Calculated properties

compound; case; method; remark; integrated s spin density within the atom's PAW sphere [electrons]; p-orbital spin population in the atom's PAW sphere [electrons]; d spin density integrated over the atom's PAW sphere [electrons]
low-density a-InGaZnO4 (ρ = 4.75 g/cm³); "Zn atom (neighbours O at 1.89, 1.90 and 2.04 Å; nearest metal In at 2.83 Å; 1.87 Å from the defect) at an O vacancy (charge +1; the missing O was bonded to 1 In, 1 Ga and 1 Zn; nearest metals Zn at 1.9 Å, In at 2.1 Å, Ga at 2.1 Å, Ga at 3.1 Å and Zn at 3.7 Å)"; r2SCAN meta-GGA; "a learned potential made the glass; this form is never the stable one in HSE06"; 0.015; 0.020; 0.014